DFT results

β-F3Y, hydrogen incorporated on the fluorine sublattice, on the 8d site with 3 Y + 8 F neighbours at a mean 2.55 Å by DD-RSH-CAM -> minimum H–F interatomic distance in charge state +2 1.07 angstrom, distance of the H atom from the lattice site, charge +2 1.65 angstrom, minimum H–Y interatomic distance in charge state 0 2.27 angstrom, distance of the H atom from the lattice site, charge 0 0.02 angstrom, minimum H–Y interatomic distance in charge state -2 2.11 angstrom, distance of the H atom from the lattice site, charge -2 0.89 angstrom